DFT results

When the reaction O-SiH3* + H2O2 → O-SiH2(OH)* + H2O (oxidant's insertion; following O-H* + SiH3(NiPr2) → O-SiH3* + HNiPr2; the grafted Si is bonded to one O of the surface) on α-cristobalite SiO₂(101) surface with a single-silanol density of 4.9 nm⁻² (surface cell area 1.63 nm²) is calculated with r2SCAN+rVV10, the d(Si-O) of the new bond, product is 1.64 angstrom and the d(H-O) of the new bond, product is 0.97 angstrom.